Computed values

Task: estimate the GGA-PBEsol result for Li2GaAlSe4 (I-42m).
Answer: lowest optical phonon at the zone centre (negative if imaginary) 76.71 cm⁻¹, mean electronic relative permittivity 5.615 and long-wavelength refractive index (mean over directions) 2.370

Task: estimate the PBEsol+D3 result for PSF3 (Pmn21).
Answer: lowest optical phonon at the zone centre (negative if imaginary) 18.64 cm⁻¹

Q: What does GGA-PBEsol give for AlIrRuHf (F-43m, #216) (+2% [111] uniaxial strain, lateral dimensions fixed)?
A: The lowest optical phonon at the zone centre (negative if imaginary) is 161.8 cm⁻¹.

Q: What does AM05 give for CdRuPdIn (F-43m)?
A: The lowest optical phonon at the zone centre (negative if imaginary) is 146.0 cm⁻¹.

Q: What does PET-OMAD-S (machine-learned potential) give for Al2CaTe4 (Cccm, #66)?
A: The lowest optical phonon at the zone centre (negative if imaginary) is 33.29 cm⁻¹, the mean lattice thermal conductivity at 300 K is 1.218 W/(m K) and the mean lattice thermal conductivity at 300 K with a single isotope of each element is 1.227 W/(m K).

Q: What does HSE give for InAgPtSc (F-43m, #216)?
A: The lowest optical phonon at the zone centre (negative if imaginary) is 71.50 cm⁻¹.

Task: estimate the GGA-PBEsol result for ordered In0.25Ga0.75P0.75As0.25 (R3m, #160) (biaxial ε_∥ = -1.5%, (0001) plane).
Answer: lowest optical phonon at the zone centre (negative if imaginary) 40.43 cm⁻¹

Task: estimate the HSE03 result for AgPtSr2N (P4/mmm, #123).
Answer: lowest optical phonon at the zone centre (negative if imaginary) 44.27 cm⁻¹

Q: What does r²SCAN give for Bi2Ni2LaMg (P-3m1, #164)?
A: The lowest optical phonon at the zone centre (negative if imaginary) is 54.15 cm⁻¹.

Q: What does GGA-PBEsol give for HfTiRuPtSb2 (Cc) (+2.4% uniaxial strain along [010])?
A: The lowest optical phonon at the zone centre (negative if imaginary) is 90.55 cm⁻¹.

Task: estimate the SevenNet-l3i5 (machine-learned potential) result for TiZrInGa (P4mm) (remark: doubtful: it relaxed to a cell whose proportions differ from the given one's by over 8%).
Answer: lowest optical phonon at the zone centre (negative if imaginary) 100.0 cm⁻¹

Q: What does r2SCAN+D3(BJ)-ATM give for CdBa2B2O6 (C2/m, #12)?
A: The lowest optical phonon at the zone centre (negative if imaginary) is 84.86 cm⁻¹, the mean electronic relative permittivity is 3.378 and the long-wavelength refractive index (mean over directions) is 1.838.

Task: estimate the HSE result for Heusler AlCo2Nb.
Answer: lowest optical phonon at the zone centre (negative if imaginary) 213.8 cm⁻¹

Q: What does r2SCAN+D3(BJ) give for MoHfS3Te (P3m1, #156) (under 4 GPa)?
A: The lowest optical phonon at the zone centre (negative if imaginary) is 32.30 cm⁻¹.

Task: estimate the HSE result for NbYO4 (P2/c, #13) (uniaxially strained by -1.2% along [100]).
Answer: lowest optical phonon at the zone centre (negative if imaginary) 134.2 cm⁻¹

Q: What does HISS give for GaIrGe (F-43m, #216)?
A: The lowest optical phonon at the zone centre (negative if imaginary) is 170.1 cm⁻¹.

Task: estimate the r²SCAN result for ZrZnO3 (Pnma, #62).
Answer: lowest optical phonon at the zone centre (negative if imaginary) -53.95 cm⁻¹, mean electronic relative permittivity 4.812 and long-wavelength refractive index (mean over directions) 2.194

Q: What does r²SCAN give for Cd3Be2SSe4 (R3m)?
A: The lowest optical phonon at the zone centre (negative if imaginary) is 23.35 cm⁻¹.

Q: What does GGA-PBEsol give for Tb2B (R-3m, #166)?
A: The lowest optical phonon at the zone centre (negative if imaginary) is 87.00 cm⁻¹.

Task: estimate the GGA-PBEsol result for Al4AsS3 (I4/mmm) (+3.6% uniaxial strain along [001], other dimensions held).
Answer: lowest optical phonon at the zone centre (negative if imaginary) -72.59 cm⁻¹

Q: What does GGA-PBEsol give for scheelite-type ScVO4 (I41/a) (-0.75% biaxial strain in the (001) plane)?
A: The lowest optical phonon at the zone centre (negative if imaginary) is 171.5 cm⁻¹, the mean electronic relative permittivity is 6.133, the long-wavelength refractive index (mean over directions) is 2.477 and the birefringence (extraordinary less ordinary index) is -0.174.

Task: estimate the r²SCAN result for BaK2SnS2Se2 (C2).
Answer: lowest optical phonon at the zone centre (negative if imaginary) -34.56 cm⁻¹

Q: What does rVV10 give for NBrCl (P-1, #2) (under biaxial strain of +2.4% in the (100) plane, other dimensions fixed)?
A: The lowest optical phonon at the zone centre (negative if imaginary) is 34.60 cm⁻¹.

Q: What does DFT-LDA give for ordered Cs1.5Rb0.5Te (P-4m2, #115)?
A: The lowest optical phonon at the zone centre (negative if imaginary) is 37.26 cm⁻¹, the mean electronic relative permittivity is 3.783, the long-wavelength refractive index (mean over directions) is 1.945 and the birefringence (extraordinary less ordinary index) is 0.001.

Task: estimate the CHGNet 0.3.0 (machine-learned potential) result for CrTi4 (I4/m, #87) (biaxial ε_∥ = +3%, (001) plane).
Answer: lowest optical phonon at the zone centre (negative if imaginary) 73.14 cm⁻¹

Task: estimate the GGA-PBEsol result for ScNaSe2 (R-3m, #166).
Answer: lowest optical phonon at the zone centre (negative if imaginary) 129.2 cm⁻¹, mean lattice thermal conductivity at 300 K 4.557 W/(m K), lattice thermal conductivity across the c axis at 300 K 5.561 W/(m K), lattice thermal conductivity along the c axis at 300 K 2.550 W/(m K) and mean lattice thermal conductivity at 300 K with a single isotope of each element 4.653 W/(m K)

Task: estimate the r²SCAN result for ZnCu2SiS2Se2 (Fmm2, #42) (under 2 GPa).
Answer: lowest optical phonon at the zone centre (negative if imaginary) 70.32 cm⁻¹

Task: estimate the PET-MAD-S 1.6 (machine-learned potential) result for ZnCaGe (P4/nmm, #129).
Answer: lowest optical phonon at the zone centre (negative if imaginary) 80.67 cm⁻¹

Task: estimate the PET-OMAD-S (machine-learned potential) result for NbZrAs (I4/mmm, #139) (biaxial ε_∥ = -1.6%, (001) plane).
Answer: lowest optical phonon at the zone centre (negative if imaginary) 102.9 cm⁻¹

Task: estimate the r²SCAN result for HgZn2CdSSe3 (Cm).
Answer: lowest optical phonon at the zone centre (negative if imaginary) 24.79 cm⁻¹

Task: estimate the GGA-PBEsol result for AlZnNi4Zr2 (P-3m1, #164).
Answer: lowest optical phonon at the zone centre (negative if imaginary) 110.0 cm⁻¹, resistivity from phonons at 300 K (in the basal plane) 22.82 μΩ cm, resistivity from phonons at 300 K (along c) 23.64 μΩ cm, electron-phonon coupling constant λ 0.408 and electrons' mean free path at 300 K 4.848 nm

Q: What does GGA-PBEsol give for Sr2AsCl (R-3m) (+3% biaxial strain in the (0001) plane)?
A: The lowest optical phonon at the zone centre (negative if imaginary) is 78.74 cm⁻¹, the mean electronic relative permittivity is 5.923 and the long-wavelength refractive index (mean over directions) is 2.434.